| Crystal | Space group | Theory | Remark | Total magnetic moment per atom [μ_B/atom] |
|---|---|---|---|---|
| 2H-MnBaO3 | #194 | r²SCAN+U | - | 0.00 |
| Zn12Er | #139 | OFR2 | 4f moments left out | 0.00 |
| MgNa4Ge2Se6 | #5 | r2SCAN | - | 0.00 |
| Ba2Ag2Sn | Immm | r2SCAN | - | 0.00 |
| Zr7GeP16O56 | #2 | PBE0 | - | 0.00 |
| BeY4I5 | #12 | r2SCAN | - | 0.00 |
| NiIn7V8O32 | C2/m | HSE06 | the magnetic order is undecided | 0.02 |
| Rh3Zr2Ca | #123 | r2SCAN | - | 0.00 |